First-principles data

## AlBeNa4Si4O12Cl (I-4, no. 82), holes
HSE06 + spin-orbit coupling results
remark: The holes are so heavy that they may hop rather than move in bands, which the calculation assumes
thermopower S with 1e+18 carriers/cm³ at 300 K: 785 uV/K
thermopower S with 1e+19 carriers/cm³ at 300 K: 586 uV/K
thermopower S with 1e+20 carriers/cm³ at 300 K: 388 uV/K
thermopower S with 1e+21 carriers/cm³ at 300 K: 186 uV/K

## RhTh (Cmcm, no. 63)
r2SCAN results
resistivity at 300 K with current parallel to a: 13 uOhm cm
ρ (I ∥ b) at 300 K: 20 uOhm cm
resistivity parallel to c at 300 K: 11 uOhm cm

## ZrTe5 (Cm, no. 8)
r2SCAN and r2SCAN+rVV10 results
largest linear electro-optic coefficient: 18.2 pm/V
largest product of the cubed refractive index and the Pockels coefficient: 1459 pm/V
maximum electro-optic figure of merit n³r/ε (ε along the field): 43.6 pm/V

## 2H-NbLiS2
r2SCAN results
high-frequency dielectric constant: 11.6
ionic dielectric constant: 3.07
refractive index: 3.40
optical anisotropy Δn: 1.241
R (below Eg): 0.298
high-frequency polarizability α∞: 11.8 Å³ per formula unit

## PuO2 (Fm-3m, no. 225)
r2SCAN results
first-neighbor distance r(Pu–O): 2.34 Å

## SnZn2O4 (Cmmm, no. 65), holes
HSE06 + spin-orbit coupling results
max. power factor/τ (T = 300 K): 29 ×10¹⁰ W/(m K² s)
max. power factor/τ (T = 600 K): 52 ×10¹⁰ W/(m K² s)
max. power factor/τ (T = 900 K): 63 ×10¹⁰ W/(m K² s)

## graftonite Fe3(PO4)2 (P21/c)
HSE06 results
high-frequency dielectric constant: 3.05
refractive index: 1.75
optical anisotropy Δn: 0.015
R (below Eg): 0.074
high-frequency polarizability α∞: 14.7 Å³ per formula unit
experiment: Fe3(PO4)2 (sarcopside, P21/c): refractive index = 1.73 (at 589 nm, greatest principal value, natural mineral)

## Al4CoSc2Si2 (I4/mmm, no. 139)
r2SCAN results
ωp: 3.0 eV
square root of the mean-square Fermi velocity: 0.51 ×10⁶ m/s
density of states at the Fermi level for both spins: 0.22 per eV per atom
total e–ph coupling constant: 0.16
transport e-ph coupling strength (λtr): 0.18
phonon energy at 50% of the integrated transport EPC strength λtr: 26 meV

## Li3SmSb2 (P-3m1)
r2SCAN results
1D u_rms(Li) at 298 K: 0.143 Å
1D u_rms(Sm) at 298 K: 0.091 Å
1D u_rms(Sb) at 298 K: 0.090 Å

## LaP7 (P21/c, no. 14), electrons
HSE06 + spin-orbit coupling results
thermopower S with 1e+18 carriers/cm³ at 900 K: -669 uV/K
thermopower S with 1e+19 carriers/cm³ at 900 K: -473 uV/K
thermopower S with 1e+20 carriers/cm³ at 900 K: -277 uV/K
thermopower S with 1e+21 carriers/cm³ at 900 K: -97 uV/K

## GaInS2 (I4/mcm, no. 140)
r2SCAN results
vibrational Helmholtz free energy at 50 K: 33 meV per atom
vibrational Helmholtz free energy at 100 K: 29 meV per atom
vibrational Helmholtz free energy at 200 K: 8 meV per atom
vibrational Helmholtz free energy at 298 K: -23 meV per atom
vibrational Helmholtz free energy at 600 K: -161 meV per atom
vibrational Helmholtz free energy at 1000 K: -402 meV per atom

## Bi2Ge2S5 (P-3m1, no. 164)
r2SCAN+rVV10 results
average volume per atom: 23 A^3/atom